Simulation summary

Calculations on MoRuPt4Si6 (Pm) ([010]–[001] shear strain: +1.12%) with RPBE yield a DOS within ~0.4 eV of E_F of 0.289 states/eV per atom. With WC, we obtain for VTaC2 (P-6) (at 15 GPa) (remark: doubtful: the average over energy may be far from the value at the Fermi level itself, and can even change the other way) a DOS within ~0.4 eV of E_F of 0.441 states/eV per atom. With r2SCAN+rVV10, we obtain for ReMoO6 (P42_12) a DOS within ~0.4 eV of E_F of 0.177 states/eV per atom. With PBE, we obtain for ZrNb7N8 (C2/m) (+2% equibiaxial strain in (010), other strain components zero) a DOS within ~0.4 eV of E_F of 0.396 states/eV per atom, an E(ε) − E(0) of 16.50 meV per atom and a direction-averaged in-plane stress σ_ip (positive for tension) of 11.68 GPa. With PBE, we obtain for HfZrMo4N6 (P312) (+1% (0001) biaxial strain) a DOS within ~0.4 eV of E_F of 0.328 states/eV per atom. Calculations on Ge3Si5C4 (Pm) (+1.6% (100) biaxial strain) with rSCAN yield a DOS within ~0.4 eV of E_F of 0.152 states/eV per atom. With PBE, we obtain for MoReS2Te2 (Imm2) (-1% (010) biaxial strain) a DOS within ~0.4 eV of E_F of 0.384 states/eV per atom. With PBE, we obtain for NbWSe5 (Pmn2_1) (at 2.5 GPa) a DOS within ~0.4 eV of E_F of 0.366 states/eV per atom. With RPBE, we obtain for MnFeNi2 (P4/mmm) (-3% equibiaxial strain in (001), other strain components zero) a DOS within ~0.4 eV of E_F of 0.953 states/eV per atom, a largest on-site spin moment of 2.986 μ_B, an E(ε) − E(0) of 22.99 meV per atom and a direction-averaged in-plane stress σ_ip (positive for tension) of -11.12 GPa. Calculations on Mo2TeSe (P3m1) with optB88-vdW yield a DOS within ~0.4 eV of E_F of 0.712 states/eV per atom. Calculations on Li2NiCo3O8 (R3m) with PBEsol yield a DOS within ~0.4 eV of E_F of 0.631 states/eV per atom, a spin polarisation of the electronic states near the Fermi level of 16.20 % and a largest on-site spin moment of 1.460 μ_B. With GFN1-xTB (tight binding), we obtain for NbW3Se8 (P-6m2) a DOS within ~0.4 eV of E_F of 0.292 states/eV per atom, a G_VRH of 29.09 GPa, a VRH Young's modulus of 74.03 GPa, a second-order elastic constant C11 of 154.0 GPa, a second-order elastic constant C12 of 28.31 GPa and a second-order elastic constant C13 of 13.79 GPa. Calculations on HfVO4 (Pc) with PBEsol yield a DOS within ~0.4 eV of E_F of 0.360 states/eV per atom, a spin polarisation of the electronic states near the Fermi level of 96.03 % and a largest on-site spin moment of 0.988 μ_B. Calculations on Hf3MoN4 (Pmn2_1) (uniaxial [001] strain of +0.8%) with PBE yield a DOS within ~0.4 eV of E_F of 0.385 states/eV per atom. With PBE, we obtain for TiCoSi (Pnma) (uniaxial [010] strain of +1.5%) a DOS within ~0.4 eV of E_F of 0.802 states/eV per atom, an E(ε) − E(0) of 1.695 meV per atom and a σ (uniaxial, tension positive) of 3.017 GPa. With PBE, we obtain for TaWSe2Te2 (P3m1) (remark: doubtful) a DOS within ~0.4 eV of E_F of 0.465 states/eV per atom. Calculations on Ti6AlSiC4 (P-6m2) (+2% (0001) biaxial strain) with PBEsol (remark: doubtful: the average over energy may be far from the value at the Fermi level itself, and can even change the other way) yield a DOS within ~0.4 eV of E_F of 0.313 states/eV per atom. With PBE+D3(BJ), we obtain for V2WMoS8 (P3m1) a DOS within ~0.4 eV of E_F of 0.265 states/eV per atom, a spin polarisation of the electronic states near the Fermi level of -19.08 % and a largest on-site spin moment of 0.713 μ_B. Calculations on Ti12In2TlSn (P-6m2) (uniaxial [0001] strain of +1.5%) with PBE yield a DOS within ~0.4 eV of E_F of 1.195 states/eV per atom. With r2SCAN, we obtain for WMoTe4 (P2_1/m) (-1.6% (001) biaxial strain) a DOS within ~0.4 eV of E_F of 0.266 states/eV per atom. With r2SCAN, we obtain for Mo3ReS8 (P-6m2) a DOS within ~0.4 eV of E_F of 0.209 states/eV per atom, a spin polarisation of the electronic states near the Fermi level of 41.95 % and a largest on-site spin moment of 0.531 μ_B. With r2SCAN, we obtain for ZrNi6Si6 (P6/mmm) (uniaxial [0001] strain of -0.75%) a DOS within ~0.4 eV of E_F of 0.522 states/eV per atom, an E(ε) − E(0) of 0.870 meV per atom and a σ (uniaxial, tension positive) of -3.235 GPa. With PBE, we obtain for MgAg6P4 (P-6m2) a DOS within ~0.4 eV of E_F of 0.333 states/eV per atom. With vdW-DF-C09, we obtain for low-temperature Ni3Sn2 a DOS within ~0.4 eV of E_F of 0.558 states/eV per atom. With LAK, we obtain for tungsten triselenide (P6/mmm) a DOS within ~0.4 eV of E_F of 0.643 states/eV per atom. Calculations on Sn3Si4C5Ge2 (Cm) (-0.8% (001) biaxial strain) with PBEsol yield a DOS within ~0.4 eV of E_F of 0.176 states/eV per atom, an E(ε) − E(0) of 1.476 meV per atom and a direction-averaged in-plane stress σ_ip (positive for tension) of -1.868 GPa. With LDA, we obtain for Y2CuGa8 (P4/mmm) (uniaxial [100] strain of +1%) a DOS within ~0.4 eV of E_F of 0.371 states/eV per atom. With PBE, we obtain for Nb3HfO8 (Immm) a DOS within ~0.4 eV of E_F of 0.306 states/eV per atom. Calculations on Mn2IrPd (C2/m) (+2% biaxial strain in the (001) plane) with PBEsol yield a DOS within ~0.4 eV of E_F of 0.953 states/eV per atom, a largest on-site spin moment of 3.157 μ_B, an E(ε) − E(0) of 9.172 meV per atom and a direction-averaged in-plane stress σ_ip (positive for tension) of 5.401 GPa. With PBEsol+D3(BJ), we obtain for KTe2O6 (Fd-3m) a DOS within ~0.4 eV of E_F of 0.077 states/eV per atom. Calculations on L10 PdAu (P4/mmm) with PBE yield a DOS within ~0.4 eV of E_F of 0.687 states/eV per atom. With r2SCAN+rVV10, we obtain for SbVTe4 (Pmn2_1) a DOS within ~0.4 eV of E_F of 0.692 states/eV per atom.